| Compound | Space group | Case | Method | Remark | Result |
|---|---|---|---|---|---|
| (La, Al) co-substituted perovskite SrTiO3 (1 La on Sr sites and 1 Al on Ti sites per 4 formula units) | - | lowest arrangement found, (111) film at 0% biaxial strain, space group P1, pseudocubic axes a ≤ b ≤ c, single domain at 0 K and fixed strain | LDA | the same calculation in r2SCAN+rVV10 missed its lab check; a very soft mode makes the permittivity uncertain normal to the film; functionals disagree on how polar it is; for one orientation of the dopants; the cell is polar, so this may be a frozen ferroelectric's response; omits the quantum motion that keeps real SrTiO3 non-polar | average static dielectric constant 95.2; out-of-plane static dielectric constant 89.9; static relative permittivity along the a axis 79.5; static dielectric tensor component ε_bb 153; static dielectric constant along c 53.1 |
| Y-substituted GaN in the rocksalt structure (Y cation-site fraction 16.7%) | - | unstressed, disorder represented by a single Ga40Y8N48 quasirandom cell | r²SCAN+rVV10 | - | CN_eff(Ga) 4.5; mean bond length of gallium atoms 2.042 Å; CN_eff(Y) 5.7; mean bond length of yttrium atoms 2.360 Å; CN_eff(N) 4.3; mean bond length of nitrogen atoms 2.068 Å |
| zincblende Si0.5Ge0.5 | F-43m | phosphorus–hydrogen complex (P_Si–H_i), ordered alloy, ground-state structure in each charge state | HSE06 | not checked against measurements | V_rel (q = 0) 1.4 Å^3; biaxial strain coefficient of the formation energy, (001) plane, tensile strain positive, charge state q = 0 -10 meV/%; strain sensitivity of the defect formation energy under [110] uniaxial tensile stress, signed minimum over orientations (q = 0) -14 meV/%; highest slope of formation energy vs. tensile strain among defect orientations, uniaxial stress along [110], charge 0 5 meV/% |
| Si(CH3)2* dissociation into SiCH3* and CH3* on W(110) | - | - | RPBE//rev-vdW-DF2 | not checked against measurements | reaction energy relative to isolated adsorbed species, without coadsorbate interactions -0.95 eV |
| RhCp(CO)2 adsorbed on Rh(111) precovered with 10.2 O per nm² | - | 1.57 nm² cell | rev-vdW-DF2 | this method missed its lab check on clean surfaces; it may split as it lands | ΔE_ads relative to the clean surface (positive = weaker adsorption) 0.89 eV |
| β-Si3N4 | - | vacancy–hydrogen complex (V_N–H_i), charge -3, spin 1/2, on the N site with 3 Si at a mean 1.74 Å, about Cs symmetry, nucleus: N with 3 Si at 1.68 to 1.96 Å, 1.96 Å from the atom with the most spin, mean of 2 alike | DD-PBE0 on HSE06 geometries | - | isotropic ¹⁴N hfcc 10.9 MHz; nitrogen-14 anisotropic hyperfine parameter (A∥ − a)/2 0.97 MHz; ¹⁴N nuclear quadrupole coupling constant -2.00 MHz; spin density integrated over the atom's Voronoi cell 0.023 electrons |
| clean ruthenium (0001) surface | - | full inhibitor layer of 2,2,6,6-tetramethyl-3,5-heptanedione (enol) (bound by Hthd → C11H19O2* + ½ H2), 1.57 nm² surface unit cell, packing density 1.9 molecules/nm² | r²SCAN+rVV10 | this method missed its lab check on layers' densities and losses | average ΔE of reaction per molecule -1.63 eV; re-adsorption reaction energy of the least strongly bound molecule -1.04 eV |
| amorphous InGaZnO4 | - | O atom (neighbours Ga at 1.84 Å (which has 3 O), Zn at 1.95 Å (5 O), Zn at 1.98 Å (5 O); 2.53 Å from the defect) at an O vacancy (charge 0; the missing O was bonded to 1 In, 1 Ga and 2 Zn; nearest metals Ga at 1.5 Å, Zn at 1.7 Å, In at 2.3 Å, Zn at 2.6 Å and Zn at 3.3 Å) | r2SCAN | not checked against measurements; a learned potential made the glass; with the core hole its sign may differ | O 1s binding energy shift without final-state effects, relative to the O average in the defect-free film -0.72 eV; initial-state O 1s core-level binding energy shift relative to the same atom in the defect-free structure -0.23 eV |
| interstitial N inside the layer in free-standing monolayer ZrNCl (β) | - | - | r²SCAN+rVV10 | one charge is never the lowest in HSE06 (negative U); such values missed their lab check | (+1/0) thermodynamic transition level above the valence band edge 0.85 eV; (+1/0) thermodynamic transition level below the conduction band edge 1.34 eV; defect level ε(+1/0) with respect to the vacuum level -6.09 eV; (0/-1) thermodynamic transition level above the valence band edge 1.07 eV; (0/-1) thermodynamic transition level below the conduction band edge 1.12 eV; defect level ε(0/-1) with respect to the vacuum level -5.88 eV |
| one Fe atom on free-standing monolayer 1T-SnS2 with two S vacancies, one in each face and as close as they can be | - | - | RPBE on r²SCAN+rVV10 geometries | the same calculation in r2SCAN+rVV10 missed its lab check | ΔE_TS for atom permeation, referenced to the gas-phase atom -2.07 eV; energy relative to an adatom on the pristine sheet at the transition state for passing through 1.08 eV |
| unsupported 8-cation-layer (011) slab cleaved from ferroelectric o-HfO2 (Pca21) | - | polar axis along c, 1 H2O adsorbed on each surface per 37 Å² cell | one-shot HSE06 on r²SCAN+rVV10 orbitals and geometries | not checked against measurements; sensitive to the arrangement of H; the k-mesh can miss a band edge | depth of the bulk conduction band minimum below the vacuum level of the positive polar face 0.31 eV; electron affinity from the bulk CBM at the negative polar surface 2.70 eV |
| gas-phase reaction Rh2Cl2(PF3)4 → 2 RhCl(PF3)2 | - | - | ωB97M(2)//PBE0-D3(BJ) | not checked against measurements | 298 K dissociation enthalpy 249.5 kJ mol⁻¹ |
| Cu2O(100) with 5.6 bridging OH per nm² (a model of copper's native oxide) | - | reaction Hf(NMe2)4 → Hf(NMe2)3* + NMe2* (Hf(NMe2)4 = tetrakis(dimethylamido)hafnium) at a full inhibitor layer of bis(dimethylamino)dimethylsilane (bound by SiMe2(NMe2)2 + H* → SiC4H12N* + C2H7N; 1.4 per nm²), 1.43 nm² cell | r²SCAN+rVV10 | not checked against measurements; from a constrained structure, not a true saddle | transition-state level, with the zero of energy at the separated reactants 1.12 eV; activation barrier relative to the adsorbed state 2.16 eV |
| gaseous GeBrI⁺ | - | doublet, cation of: bromoiodogermylene | ωB97X-D3(BJ) | - | harmonic wavenumber of normal mode 1 of 3 in order of increasing frequency 82 cm⁻¹; harmonic wavenumber of normal mode 2 of 3 in order of increasing frequency 252 cm⁻¹; harmonic wavenumber of normal mode 3 of 3 in order of increasing frequency 363 cm⁻¹ |
| silicon (100)-(2×1) with a single hydrogen on each dimer atom | - | etch step (*Ge)2(*GeH)SiH + HCl(g) → (*Ge)(*GeH)SiHCl + *GeH (HCl breaking the Si-Ge back bond; Ge in place of three of the site's Si neighbours), lateral cell area of 1.18 nm² | RPBE//r²SCAN+rVV10 | r2SCAN+rVV10 missed its lab check on barriers; a lower path may exist; other bonds change too | E_a from the adsorbed state 1.53 eV; relative energy of the transition state, with the separated reactants as zero 1.68 eV; max_(i<j) (E_j − E_i) along the reaction path 1.68 eV |
| gas-phase reaction Ti(CH3CH(CH3)O)4 → TiH(CH3CH(CH3)O)3 + CH3C(CH3)O | - | - | RPBE//PBE0-D3(BJ) | the same calculation in ωB97M-V missed its lab check on main-group barriers | enthalpy of activation at 298 K for a single step 179.1 kJ mol⁻¹ |
| gas-phase dissociation TeH(tBu)⁻ (in loosely held pieces) → Te(tBu) + H⁻ | - | - | ωB97M-V//ωB97X-D3(BJ) | not checked against measurements | dissociation energy at 0 K 2.18 eV |
| Ca-doped tetragonal (P42/nmc) Hf0.5Zr0.5O2 with Ca on 3.12% of cation sites and compensating vacancies on 1.56% of O sites | - | unstressed, disorder represented by a single Zr16Hf15CaO63 quasirandom cell | r²SCAN+rVV10 | this method missed its lab check | total energy relative to the ferroelectric orthorhombic phase (Pca21) 35.3 meV per formula unit |
| Cd-for-Sn substitution in a freestanding 1T-phase SnS2 monolayer | - | - | r²SCAN+rVV10 | not checked against measurements | formation energy when neutral (from hcp Cd and α-Sn) 2.03 eV |
| gas-phase ion-pair formation e⁻ + AlMe(OH)2 → AlMe(OH)⁺ + OH⁻ + e⁻ | - | - | ωB97M-V//ωB97X-D3(BJ) | not checked against measurements | thermodynamic energy threshold E_thr at 0 K 10.34 eV |
| MoZn7 | Fm-3m | r2SCAN-relaxed structure | r2SCAN | - | ρ₀λ product (constant mean free path approximation) 16.5 ×10⁻¹⁶ Ω m² |
| an isolated pair of neutral Kr and Rh atoms | - | lowest electronic state found, relative to the separate atoms | scalar-relativistic CCSD(T) | not checked against measurements | interaction energy ΔE_int at 0.45 Å 3347.5 eV; interaction energy ΔE_int at 0.6 Å 1315.8 eV; interaction energy ΔE_int at 0.7 Å 787.7 eV; interaction energy ΔE_int at 0.8 Å 488.7 eV; interaction energy ΔE_int at 0.9 Å 303.5 eV; interaction energy ΔE_int at 1 Å 188.0 eV |
| α-quartz SiO2 | P3221 | selenium incorporated on the oxygen sublattice, charge -1, spin 1/2, about C1 symmetry, nucleus: O with 2 Si at 1.58 to 1.67 Å, 1.67 Å from the atom with the most spin | HSE06 | this charge is never the stable one | isotropic ¹⁷O HFCC -22.5 MHz; electron–nuclear dipolar coupling constant T for ¹⁷O (A∥ = A_iso + 2T) -1.59 MHz; ¹⁷O quadrupole coupling constant -5.47 MHz; EFG asymmetry (V_xx − V_yy)/V_zz 0.31; spin density integrated over the atom's Voronoi cell 0.013 electrons; s-projected spin magnetization within the atom's PAW sphere 0.002 electrons |
| fluorinated ZnO(10-10) in the wurtzite structure, 11.9×10¹⁴ F/cm² | - | ligand transfer F* + GeCl4 → Cl* + GeFCl3, which hands Cl to a top Zn atom (originally bonded to 4 F and 1 O), lateral cell area of 1.34 nm² | RPBE//r²SCAN+rVV10 | r2SCAN+rVV10 missed its lab check on barriers; the surface is metastable, as it has a lower form | E_a from the adsorbed state 0.62 eV; relative energy of the transition state, with the separated reactants as zero 1.04 eV; E_TS − E_products(ads) 1.05 eV; effective activation energy E_a,eff (largest uphill climb from any state to a later one, desorption included) 1.04 eV |